First-principles data

DFT (r2SCAN) gives a Ga atom (bonded to 5 O; 3.53 Å from the defect) at an O vacancy holding one H (charge +1; as H on metal; the missing O was bonded to 1 In, 2 Ga and 1 Zn; nearest metals Ga at 1.8 Å, Zn at 2.1 Å, Ga at 2.3 Å, In at 2.4 Å and Ga at 3.5 Å) in amorphous InGaZnO_x (In/Ga/Zn molar ratio 1/4/1) (remark: not checked against measurements; a learned potential made the glass; without the cell's charged background, about 0.2 eV higher per unit of positive charge; with the core hole its sign may differ) a Ga 1s binding energy shift without final-state effects, relative to the Ga average in the defect-free film of -0.09 eV and an initial-state ΔBE(Ga 1s) vs. the same atom without the defect of -0.01 eV.

DFT (r2SCAN) predicts that a Ga atom (bonded to 5 O; to 4 O without the defect; 3.69 Å from the defect) at an O vacancy holding one H (charge +1; as H on metal; the missing O was bonded to 2 Ga and 1 Zn; nearest metals Ga at 2.1 Å, Zn at 2.3 Å, Ga at 2.4 Å, Ga at 3.0 Å and Zn at 3.2 Å) in gallium zinc oxide (amorphous, 1 Ga per 2 Zn) (remark: not checked against measurements; a learned potential made the glass; includes a lasting rearrangement of the glass; without the cell's charged background, about 0.2 eV higher per unit of positive charge; with the core hole its sign may differ) has a Ga 1s binding energy shift without final-state effects, relative to the Ga average in the defect-free film of -0.06 eV and an initial-state ΔBE(Ga 1s) vs. the same atom without the defect of -0.02 eV.

DFT (r2SCAN) gives a Ga atom (bonded to 4 O; 2.73 Å from the defect) at an O vacancy holding one H (charge +1; as H on metal; the missing O was bonded to 1 In and 2 Ga; nearest metals Ga at 1.6 Å, In at 2.3 Å, Ga at 2.7 Å, Ga at 2.9 Å and Ga at 3.2 Å) in indium gallium oxide (amorphous, 1 In per 5 Ga) (remark: not checked against measurements; a learned potential made the glass; includes a lasting rearrangement of the glass; without the cell's charged background, about 0.2 eV higher per unit of positive charge; with the core hole its sign may differ) a Ga 1s binding energy shift without final-state effects, relative to the Ga average in the defect-free film of 0.24 eV and an initial-state ΔBE(Ga 1s) vs. the same atom without the defect of 0.35 eV.

DFT (r2SCAN) gives a Ga atom (bonded to 4 O; 3.04 Å from the defect) at an O vacancy holding one H (charge +1; as H on metal; the missing O was bonded to 1 Ga and 2 Zn; nearest metals Zn at 1.7 Å, Zn at 2.0 Å, Ga at 2.9 Å, Ga at 3.0 Å and Ga at 3.4 Å) in amorphous Ga-Zn oxide (Ga:Zn = 1:1) (remark: not checked against measurements; a learned potential made the glass; without the cell's charged background, about 0.2 eV higher per unit of positive charge; with the core hole its sign may differ) a Ga 1s binding energy shift without final-state effects, relative to the Ga average in the defect-free film of 0.56 eV and an initial-state ΔBE(Ga 1s) vs. the same atom without the defect of 0.12 eV.

DFT (r2SCAN) gives a Ga atom (bonded to 5 O; to 6 O without the defect; 3.43 Å from the defect) at interstitial H (charge +1; as a hydroxyl; nearest metals Ga at 2.3 Å, Ga at 2.4 Å, Ga at 2.7 Å, Ga at 2.9 Å and Ga at 3.0 Å) in amorphous Ga-Zn oxide (Ga:Zn = 5:1) (remark: not checked against measurements; a learned potential made the glass; without the cell's charged background, about 0.2 eV higher per unit of positive charge; with the core hole its sign may differ) a Ga 1s binding energy shift without final-state effects, relative to the Ga average in the defect-free film of 0.04 eV and an initial-state ΔBE(Ga 1s) vs. the same atom without the defect of 0.37 eV.

DFT (r2SCAN) predicts that a Ga atom (bonded to 4 O; 2.69 Å from the defect) at interstitial H (charge -1; as H on metal; nearest metals Ga at 1.7 Å, Zn at 1.8 Å, Ga at 2.7 Å, Ga at 3.1 Å and In at 3.2 Å) in amorphous InGaZnO_x (In/Ga/Zn molar ratio 2/3/1) (remark: not checked against measurements; a learned potential made the glass; usually not the lowest form at this charge; without the cell's charged background, about 0.2 eV higher per unit of positive charge; with the core hole its sign may differ) has a Ga 1s binding energy shift without final-state effects, relative to the Ga average in the defect-free film of 0.19 eV and an initial-state ΔBE(Ga 1s) vs. the same atom without the defect of 0.12 eV.

DFT (r2SCAN) predicts that a Ga atom (bonded to 4 O; 3.39 Å from the defect) at interstitial H (charge -1; as a hydroxyl; nearest metals Ga at 2.5 Å, Ga at 2.6 Å, In at 2.6 Å, Ga at 2.8 Å and In at 2.8 Å) in amorphous In-Ga oxide (In:Ga = 1:2) (remark: not checked against measurements; a learned potential made the glass; metals trap two of the electrons, and in HSE06 such forms are almost never as stable as charge +1; includes a lasting rearrangement of the glass; without the cell's charged background, about 0.2 eV higher per unit of positive charge; with the core hole its sign may differ) has a Ga 1s binding energy shift without final-state effects, relative to the Ga average in the defect-free film of 0.10 eV and an initial-state ΔBE(Ga 1s) vs. the same atom without the defect of 0.00 eV.

DFT (r2SCAN) gives a Ga atom (neighbours O at 1.88, 1.93, 1.96 and 2.00 Å; H at 1.72 and 1.91 Å; nearest metal Zn at 2.97 Å; 1.7 Å from the defect) at an O vacancy holding two H (charge 0; as two H on metals; the missing O was bonded to 2 Ga and 1 Zn; nearest metals Ga at 1.7 Å, Zn at 1.8 Å, Ga at 2.1 Å, Ga at 3.0 Å and Ga at 3.3 Å) in gallium zinc oxide (amorphous, 2 Ga per 1 Zn) (remark: not checked against measurements; a learned potential made the glass; with the core hole its sign may differ) a Ga 1s binding energy shift without final-state effects, relative to the Ga average in the defect-free film of -0.05 eV and an initial-state ΔBE(Ga 1s) vs. the same atom without the defect of 0.11 eV.

DFT (r2SCAN) predicts that a Ga atom (bonded to 5 O; 2.48 Å from the defect) at interstitial H (charge -1; as a hydroxyl; nearest metals Ga at 2.5 Å, Ga at 2.5 Å, Ga at 2.7 Å, Ga at 2.9 Å and Ga at 3.1 Å) in Ga2O3 in the amorphous phase (remark: not checked against measurements; a learned potential made the glass; metals trap two of the electrons; without the cell's charged background, about 0.2 eV higher per unit of positive charge; with the core hole its sign may differ) has a Ga 1s binding energy shift without final-state effects, relative to the Ga average in the defect-free film of 0.04 eV and an initial-state ΔBE(Ga 1s) vs. the same atom without the defect of 0.39 eV.

DFT (r2SCAN) gives a Ga atom (bonded to 4 O; 3.74 Å from the defect) at an O vacancy holding two H (charge 0; as two H on metals; the missing O was bonded to 1 In, 1 Ga and 1 Zn; nearest metals Zn at 1.8 Å, Ga at 2.1 Å, In at 2.6 Å, Ga at 3.1 Å and Ga at 3.2 Å) in amorphous InGaZnO_x (In/Ga/Zn molar ratio 1/2/1) (remark: not checked against measurements; a learned potential made the glass; with the core hole its sign may differ) a Ga 1s binding energy shift without final-state effects, relative to the Ga average in the defect-free film of 0.07 eV and an initial-state ΔBE(Ga 1s) vs. the same atom without the defect of -0.03 eV.

DFT (r2SCAN) gives a Ga atom (bonded to 4 O; 3.73 Å from the defect) at interstitial H (charge +1; as a hydroxyl; nearest metals Ga at 2.2 Å, Zn at 2.4 Å, Zn at 2.4 Å, Zn at 2.5 Å and In at 2.7 Å) in InGaZnO4 (amorphous, quench rate = 3 K/ps) (remark: not checked against measurements; a learned potential made the glass; without the cell's charged background, about 0.2 eV higher per unit of positive charge; with the core hole its sign may differ) a Ga 1s binding energy shift without final-state effects, relative to the Ga average in the defect-free film of 0.22 eV and an initial-state ΔBE(Ga 1s) vs. the same atom without the defect of 0.12 eV.